cubic BAs (No. 216), point defect P_i, net charge +1 e | DFT-PBEsol (remark: from a small supercell, whose images affect the defect strongly) | distance from P to As (the 3rd nearest As): 2.71 Å | stretching force constant between P and As (the 3rd nearest As): 4.2 eV/Å² | distance from P to B (the 4th nearest B): 2.72 Å | stretching force constant between P and B (the 4th nearest B): 0.2 eV/Å²